Calculated properties

formula  space group  case  theory  result  lab value
monoclinic SnO  P2₁/c  -  r²SCAN with independent particles and optB86b-vdW's gap  electronic contribution to the relative permittivity at the independent-particle level 6.92; polarization anisotropy of the absorption onset 0.76 eV  -
monoclinic NaSbSe₂  C2/c  -  r²SCAN+rVV10 with independent particles and HSE06's gap  electronic contribution to the relative permittivity at the independent-particle level 10.29; polarization anisotropy of the absorption onset 0.78 eV; theoretical maximum solar cell efficiency for a film 500 nm thick 22.3 %; absorption coefficient at 589 nm 12.67 per μm  -
orthorhombic SbSeI  Pnma  gap: HSE06, wavelength: 589, thickness: 100  PBE+D3 with independent particles and HSE06's gap  electronic contribution to the relative permittivity at the independent-particle level 11.93  -
CsGeBr3  Amm2  -  r²SCAN+rVV10 with independent particles and r²SCAN+rVV10's gap  electronic contribution to the relative permittivity at the independent-particle level 5.91; polarization anisotropy of the absorption onset 0.32 eV  -
BaCdOTe  Cmc21  gap: own, wavelength: 589, thickness: 500  r²SCAN with independent particles and r²SCAN's gap  electronic contribution to the relative permittivity at the independent-particle level 5.55  -
orthorhombic NaKTe₃  Pmmn  -  r²SCAN+rVV10 with independent particles and HSE06's gap  electronic contribution to the relative permittivity at the independent-particle level 12.41; polarization anisotropy of the absorption onset 1.06 eV; theoretical maximum solar cell efficiency for a film 500 nm thick 13.3 %; absorption coefficient at 589 nm 69.78 per μm  -
Na3As-type Rb₃Sb  -  -  r²SCAN with independent particles and r²SCAN's gap  electronic contribution to the relative permittivity at the independent-particle level 6.94; polarization anisotropy of the absorption onset 0.19 eV  -
tetragonal Au₃Na₂KH₉  I4/mmm  -  an independent-particle absorption spectrum (r²SCAN, shifted to HSE06's gap)  electronic contribution to the relative permittivity at the independent-particle level 10.90; IPA birefringence Δn(0) in the static limit 1.118; n(0) (IPA) 3.30; polarization anisotropy of the absorption onset 0.84 eV; calculated absorption onset offset E_onset − Eg 0.07 eV  -
cubic BaNaAs  F4̄3m  -  an independent-particle absorption spectrum (r²SCAN+rVV10, shifted to HSE06's gap)  electronic contribution to the relative permittivity at the independent-particle level 6.27; IPA birefringence Δn(0) in the static limit 0.000; n(0) (IPA) 2.50; polarization anisotropy of the absorption onset 0.00 eV; calculated absorption onset offset E_onset − Eg 0.63 eV  -
FeOCl-type TiNBr  -  -  r²SCAN with independent particles and rev-vdW-DF2's gap  electronic contribution to the relative permittivity at the independent-particle level 9.11; polarization anisotropy of the absorption onset 1.58 eV  -
SrMgSi  Pnma  gap: HSE06, wavelength: 589, thickness: 500  r²SCAN with independent particles and HSE06's gap  electronic contribution to the relative permittivity at the independent-particle level 15.77  -
monoclinic InSe  C2/m  -  r²SCAN+rVV10 with independent particles and r²SCAN+rVV10's gap  electronic contribution to the relative permittivity at the independent-particle level 10.30; polarization anisotropy of the absorption onset 0.32 eV  InSe (phase not stated): electronic permittivity = 4.9 (along c)